Calculated properties

| Crystal | Space group | Method | Density of states within about 0.2 eV of the Fermi level [states/eV per atom] |
|---|---|---|---|
| Ta5Si | Cmmm, orthorhombic | HSE06 | 0.456 |